Simulation summary

| crystal | symmetry | case | method | remark | result |
|---|---|---|---|---|---|
| TiZrAs | #139 | r2SCAN-optimized geometry | PBEsol + Boltzmann transport with a constant mean free path | the same calculation in r2SCAN missed its lab check; so anisotropic that a polycrystal's value can lie far from the mean | weak-field ordinary Hall coefficient at 295 K with the magnetic field along the a axis 6.74 ×10⁻¹⁰ m³/C; RH (ordinary, B → 0, B ∥ c, T = 295 K, negative if electron-like) 0.890 ×10⁻¹⁰ m³/C; directionally averaged low-field Hall coefficient R0 at T = 295 K 4.79 ×10⁻¹⁰ m³/C |
| Pd5B2 | C2/c | r2SCAN structure, axes b < c < a | r2SCAN + spin-orbit coupling + Boltzmann transport with a constant relaxation time | the same calculation in r2SCAN missed its lab check on Hall coefficients for a constant mean free path; a component's sign depends on the scattering that is assumed | directionally averaged low-field Hall coefficient R0 at T = 295 K 1.68 ×10⁻¹⁰ m³/C |
| Ti6Ge5 | #72 | r²SCAN meta-GGA geometry, axes labelled b, a, c from longest to shortest | PBEsol + Boltzmann transport with a constant mean free path | the same calculation in r2SCAN missed its lab check; the mean Hall coefficient's sign depends on the scattering that is assumed; so anisotropic that a polycrystal's value can lie far from the mean | weak-field ordinary Hall coefficient at 295 K with the magnetic field along the a axis 2.79 ×10⁻¹⁰ m³/C; weak-field ordinary Hall coefficient at 295 K with the magnetic field along the b axis -1.32 ×10⁻¹⁰ m³/C; RH (ordinary, B → 0, B ∥ c, T = 295 K, negative if electron-like) -3.99 ×10⁻¹⁰ m³/C; directionally averaged low-field Hall coefficient R0 at T = 295 K -0.841 ×10⁻¹⁰ m³/C |
| LaRhAs | I41md | r2SCAN structure | LAK + Boltzmann transport with a constant mean free path | the same calculation in r2SCAN missed its lab check; a component's sign depends on the scattering that is assumed | weak-field ordinary Hall coefficient at 295 K with the magnetic field along the a axis 4.56 ×10⁻¹⁰ m³/C; RH (ordinary, B → 0, B ∥ c, T = 295 K, negative if electron-like) 0.332 ×10⁻¹⁰ m³/C; directionally averaged low-field Hall coefficient R0 at T = 295 K 3.15 ×10⁻¹⁰ m³/C |
| Ag2Na | #227 | r2SCAN-optimized geometry | HSE06 + Boltzmann transport with a constant mean free path | the same calculation in r2SCAN missed its lab check | ordinary low-field Hall coefficient RH at 295 K (negative for electrons) -1.76 ×10⁻¹⁰ m³/C |
| Sn2Ni4Sr | #140 | r2SCAN-optimized geometry | LAK + Boltzmann transport with a constant mean free path | the same calculation in r2SCAN missed its lab check | weak-field ordinary Hall coefficient at 295 K with the magnetic field along the a axis -0.572 ×10⁻¹⁰ m³/C; RH (ordinary, B → 0, B ∥ c, T = 295 K, negative if electron-like) -2.06 ×10⁻¹⁰ m³/C; directionally averaged low-field Hall coefficient R0 at T = 295 K -1.07 ×10⁻¹⁰ m³/C |
| BaPtSn3 | I4mm | r2SCAN structure | r2SCAN + Boltzmann transport with a constant relaxation time | this method missed its lab check on Hall coefficients for a constant mean free path | weak-field ordinary Hall coefficient at 295 K with the magnetic field along the a axis 3.89 ×10⁻¹⁰ m³/C; RH (ordinary, B → 0, B ∥ c, T = 295 K, negative if electron-like) 7.39 ×10⁻¹⁰ m³/C; directionally averaged low-field Hall coefficient R0 at T = 295 K 5.06 ×10⁻¹⁰ m³/C |
| ScOs2 | P63/mmc | r2SCAN structure | r2SCAN + Boltzmann transport with a constant mean free path | this method missed its lab check; a component's sign depends on the scattering that is assumed; so anisotropic that a polycrystal's value can lie far from the mean | weak-field ordinary Hall coefficient at 295 K with the magnetic field along the a axis 1.34 ×10⁻¹⁰ m³/C; RH (ordinary, B → 0, B ∥ c, T = 295 K, negative if electron-like) 0.735 ×10⁻¹⁰ m³/C; directionally averaged low-field Hall coefficient R0 at T = 295 K 1.14 ×10⁻¹⁰ m³/C |
| face-centered cubic Li | - | - | PBEsol + Boltzmann transport with electron-phonon scattering | the same calculation in r2SCAN missed its lab check on Hall coefficients for a constant mean free path | ordinary low-field Hall coefficient RH at 295 K (negative for electrons) -1.20 ×10⁻¹⁰ m³/C; phonon-limited μH(295 K) 12 cm2/V·s |
| Mo2Zr Laves phase | - | r2SCAN-optimized geometry | r2SCAN + spin-orbit coupling + Boltzmann transport with a constant relaxation time | the same calculation in r2SCAN missed its lab check on Hall coefficients for a constant mean free path | ordinary low-field Hall coefficient RH at 295 K (negative for electrons) 1.14 ×10⁻¹⁰ m³/C |
| Os3LuB2 | #191 | r2SCAN-optimized geometry | r2SCAN + Boltzmann transport with a constant relaxation time | this method missed its lab check on Hall coefficients for a constant mean free path; the mean Hall coefficient's sign depends on the scattering that is assumed | weak-field ordinary Hall coefficient at 295 K with the magnetic field along the a axis 1.75 ×10⁻¹⁰ m³/C; RH (ordinary, B → 0, B ∥ c, T = 295 K, negative if electron-like) 2.41 ×10⁻¹⁰ m³/C; directionally averaged low-field Hall coefficient R0 at T = 295 K 1.97 ×10⁻¹⁰ m³/C |
| PtMo | #51 | r2SCAN cell and atomic positions, with c > a > b | HSE06 + Boltzmann transport with a constant mean free path | the same calculation in r2SCAN missed its lab check; so anisotropic that a polycrystal's value can lie far from the mean | weak-field ordinary Hall coefficient at 295 K with the magnetic field along the a axis 2.86 ×10⁻¹⁰ m³/C; weak-field ordinary Hall coefficient at 295 K with the magnetic field along the b axis 3.48 ×10⁻¹⁰ m³/C; RH (ordinary, B → 0, B ∥ c, T = 295 K, negative if electron-like) 0.786 ×10⁻¹⁰ m³/C; directionally averaged low-field Hall coefficient R0 at T = 295 K 2.37 ×10⁻¹⁰ m³/C |
| CuTi5Sb3 | #193 | r2SCAN-optimized geometry | r2SCAN + Boltzmann transport with a constant mean free path | this method missed its lab check; the bands' parts of the mean Hall coefficient nearly cancel, so unequal scattering could change even its sign; so anisotropic that a polycrystal's value can lie far from the mean | weak-field ordinary Hall coefficient at 295 K with the magnetic field along the a axis 5.87 ×10⁻¹⁰ m³/C; RH (ordinary, B → 0, B ∥ c, T = 295 K, negative if electron-like) -13.6 ×10⁻¹⁰ m³/C; directionally averaged low-field Hall coefficient R0 at T = 295 K -0.624 ×10⁻¹⁰ m³/C |
| Ca3TlN | Pm-3m | r2SCAN structure | PBEsol + Boltzmann transport with a constant relaxation time | the same calculation in r2SCAN missed its lab check on Hall coefficients for a constant mean free path; the mean Hall coefficient's sign depends on the scattering that is assumed | ordinary low-field Hall coefficient RH at 295 K (negative for electrons) 3.66 ×10⁻¹⁰ m³/C |
| Fe2P-type Pt2Ge | P-62m | r2SCAN structure | PBEsol + Boltzmann transport with a constant mean free path | the same calculation in r2SCAN missed its lab check; the mean Hall coefficient's sign depends on the scattering that is assumed | weak-field ordinary Hall coefficient at 295 K with the magnetic field along the a axis 5.75 ×10⁻¹⁰ m³/C; RH (ordinary, B → 0, B ∥ c, T = 295 K, negative if electron-like) -2.56 ×10⁻¹⁰ m³/C; directionally averaged low-field Hall coefficient R0 at T = 295 K 2.98 ×10⁻¹⁰ m³/C |
| ZrAl3-type Pd3In | I4/mmm | r2SCAN structure | r2SCAN + spin-orbit coupling + Boltzmann transport with a constant mean free path | the same calculation in r2SCAN missed its lab check | weak-field ordinary Hall coefficient at 295 K with the magnetic field along the a axis 15.7 ×10⁻¹⁰ m³/C; RH (ordinary, B → 0, B ∥ c, T = 295 K, negative if electron-like) 1.26 ×10⁻¹⁰ m³/C; directionally averaged low-field Hall coefficient R0 at T = 295 K 10.9 ×10⁻¹⁰ m³/C |
| Li2Ta3N5 | C2/m | r2SCAN structure, axes b < c < a | r2SCAN + Boltzmann transport with a constant relaxation time | this method missed its lab check on Hall coefficients for a constant mean free path; so anisotropic that a polycrystal's value can lie far from the mean | directionally averaged low-field Hall coefficient R0 at T = 295 K -3.06 ×10⁻¹⁰ m³/C |
| Cu4Hf3Si2 | #189 | r2SCAN-optimized geometry | r2SCAN + spin-orbit coupling + Boltzmann transport with a constant mean free path | the same calculation in r2SCAN missed its lab check; the mean Hall coefficient's sign depends on the scattering that is assumed | weak-field ordinary Hall coefficient at 295 K with the magnetic field along the a axis -5.53 ×10⁻¹⁰ m³/C; RH (ordinary, B → 0, B ∥ c, T = 295 K, negative if electron-like) 6.92 ×10⁻¹⁰ m³/C; directionally averaged low-field Hall coefficient R0 at T = 295 K -1.38 ×10⁻¹⁰ m³/C |
| Mo3Al8 | #12 | r2SCAN cell and atomic positions, with c > a > b | LAK + Boltzmann transport with a constant relaxation time | the same calculation in r2SCAN missed its lab check on Hall coefficients for a constant mean free path; its Fermi surface is small, so slight doping could change this greatly; it has a gap, or nearly one, in some functional, so may be no metal; a component's sign depends on the scattering that is assumed | directionally averaged low-field Hall coefficient R0 at T = 295 K -877 ×10⁻¹⁰ m³/C |
| PbCa3 | #221 | r2SCAN-optimized geometry | PBEsol + Boltzmann transport with a constant mean free path | the same calculation in r2SCAN missed its lab check; it has a gap, or nearly one, in some functional, so may be no metal; the lattice has imaginary phonons at 295 K in one or more functionals | ordinary low-field Hall coefficient RH at 295 K (negative for electrons) 25.9 ×10⁻¹⁰ m³/C |
| SrAl2Ge2 | P-3m1 | r2SCAN structure | r2SCAN + spin-orbit coupling + Boltzmann transport with a constant mean free path | the same calculation in r2SCAN missed its lab check; its Fermi surface is small, so slight doping could change this greatly; it has a gap, or nearly one, in some functional, so may be no metal; the mean Hall coefficient's sign depends on the scattering that is assumed; so anisotropic that a polycrystal's value can lie far from the mean | weak-field ordinary Hall coefficient at 295 K with the magnetic field along the a axis -80.3 ×10⁻¹⁰ m³/C; RH (ordinary, B → 0, B ∥ c, T = 295 K, negative if electron-like) -95.6 ×10⁻¹⁰ m³/C; directionally averaged low-field Hall coefficient R0 at T = 295 K -85.4 ×10⁻¹⁰ m³/C |
| SnLiS2 | #166 | r2SCAN-optimized geometry | r2SCAN + spin-orbit coupling + Boltzmann transport with a constant relaxation time | the same calculation in r2SCAN missed its lab check on Hall coefficients for a constant mean free path; the lattice has imaginary phonons at 295 K in one or more functionals; the mean Hall coefficient's sign depends on the scattering that is assumed | weak-field ordinary Hall coefficient at 295 K with the magnetic field along the a axis 0.975 ×10⁻¹⁰ m³/C; RH (ordinary, B → 0, B ∥ c, T = 295 K, negative if electron-like) -3.61 ×10⁻¹⁰ m³/C; directionally averaged low-field Hall coefficient R0 at T = 295 K -0.554 ×10⁻¹⁰ m³/C |
| Ga3Au6Sr2 | #167 | r2SCAN-optimized geometry | r2SCAN + spin-orbit coupling + Boltzmann transport with a constant relaxation time | the same calculation in r2SCAN missed its lab check on Hall coefficients for a constant mean free path | weak-field ordinary Hall coefficient at 295 K with the magnetic field along the a axis -13.9 ×10⁻¹⁰ m³/C; RH (ordinary, B → 0, B ∥ c, T = 295 K, negative if electron-like) -3.42 ×10⁻¹⁰ m³/C; directionally averaged low-field Hall coefficient R0 at T = 295 K -10.4 ×10⁻¹⁰ m³/C |
| Zn13Rh | #12 | r2SCAN-optimized geometry, lattice parameters a > b > c | r2SCAN + Boltzmann transport with a constant relaxation time | this method missed its lab check on Hall coefficients for a constant mean free path; a component's sign depends on the scattering that is assumed | directionally averaged low-field Hall coefficient R0 at T = 295 K 1.68 ×10⁻¹⁰ m³/C |
| Nb2Se3 | #11 | r2SCAN cell and atomic positions, with c > a > b | LAK + Boltzmann transport with a constant mean free path | the same calculation in r2SCAN missed its lab check; a component's sign depends on the scattering that is assumed; so anisotropic that a polycrystal's value can lie far from the mean | directionally averaged low-field Hall coefficient R0 at T = 295 K 0.916 ×10⁻¹⁰ m³/C |
| MnP-type PdGe | - | c > a > b | r2SCAN + Boltzmann transport with electron-phonon scattering | this method missed its lab check on Hall coefficients for a constant mean free path | weak-field ordinary Hall coefficient at 295 K with the magnetic field along the a axis -0.830 ×10⁻¹⁰ m³/C; weak-field ordinary Hall coefficient at 295 K with the magnetic field along the b axis -2.70 ×10⁻¹⁰ m³/C; RH (ordinary, B → 0, B ∥ c, T = 295 K, negative if electron-like) -0.141 ×10⁻¹⁰ m³/C; directionally averaged low-field Hall coefficient R0 at T = 295 K -1.22 ×10⁻¹⁰ m³/C; Hall mobility μH limited by electron-phonon scattering (T = 295 K, from orientationally averaged quantities) 8.4 cm2/V·s |
| Bi2Zr | #58 | r²SCAN meta-GGA geometry, axes labelled b, a, c from longest to shortest | LAK + Boltzmann transport with a constant mean free path | the same calculation in r2SCAN missed its lab check; without dispersion, so weakly bound layers or chains may lie too far apart; the mean Hall coefficient's sign depends on the scattering that is assumed; so anisotropic that a polycrystal's value can lie far from the mean | weak-field ordinary Hall coefficient at 295 K with the magnetic field along the a axis 39.9 ×10⁻¹⁰ m³/C; weak-field ordinary Hall coefficient at 295 K with the magnetic field along the b axis 7.90 ×10⁻¹⁰ m³/C; RH (ordinary, B → 0, B ∥ c, T = 295 K, negative if electron-like) -14.3 ×10⁻¹⁰ m³/C; directionally averaged low-field Hall coefficient R0 at T = 295 K 11.2 ×10⁻¹⁰ m³/C |
| ZrPdGe | Pnma | r2SCAN structure, axes b < a < c | r2SCAN + spin-orbit coupling + Boltzmann transport with a constant relaxation time | the same calculation in r2SCAN missed its lab check on Hall coefficients for a constant mean free path; its Fermi surface is small, so slight doping could change this greatly | weak-field ordinary Hall coefficient at 295 K with the magnetic field along the a axis -257 ×10⁻¹⁰ m³/C; weak-field ordinary Hall coefficient at 295 K with the magnetic field along the b axis 101 ×10⁻¹⁰ m³/C; RH (ordinary, B → 0, B ∥ c, T = 295 K, negative if electron-like) 105 ×10⁻¹⁰ m³/C; directionally averaged low-field Hall coefficient R0 at T = 295 K -17.1 ×10⁻¹⁰ m³/C |
| PtCaSi | #14 | r2SCAN cell and atomic positions, with c > a > b | HSE06 + Boltzmann transport with a constant mean free path | the same calculation in r2SCAN missed its lab check; a component's sign depends on the scattering that is assumed | directionally averaged low-field Hall coefficient R0 at T = 295 K 4.35 ×10⁻¹⁰ m³/C |
| o-RuZrP | - | r2SCAN cell and atomic positions, with c > a > b | LAK + Boltzmann transport with a constant relaxation time | the same calculation in r2SCAN missed its lab check on Hall coefficients for a constant mean free path | weak-field ordinary Hall coefficient at 295 K with the magnetic field along the a axis -0.842 ×10⁻¹⁰ m³/C; weak-field ordinary Hall coefficient at 295 K with the magnetic field along the b axis 0.148 ×10⁻¹⁰ m³/C; RH (ordinary, B → 0, B ∥ c, T = 295 K, negative if electron-like) -0.397 ×10⁻¹⁰ m³/C; directionally averaged low-field Hall coefficient R0 at T = 295 K -0.364 ×10⁻¹⁰ m³/C |
| Pd3NaO4 | #223 | r2SCAN-optimized geometry | LAK + Boltzmann transport with a constant mean free path | the same calculation in r2SCAN missed its lab check | ordinary low-field Hall coefficient RH at 295 K (negative for electrons) 1.29 ×10⁻¹⁰ m³/C |
| Cu2TlS2 | #139 | r2SCAN-optimized geometry | PBEsol + Boltzmann transport with a constant mean free path | the same calculation in r2SCAN missed its lab check; so anisotropic that a polycrystal's value can lie far from the mean | weak-field ordinary Hall coefficient at 295 K with the magnetic field along the a axis 3.64 ×10⁻¹⁰ m³/C; RH (ordinary, B → 0, B ∥ c, T = 295 K, negative if electron-like) 4.19 ×10⁻¹⁰ m³/C; directionally averaged low-field Hall coefficient R0 at T = 295 K 3.82 ×10⁻¹⁰ m³/C |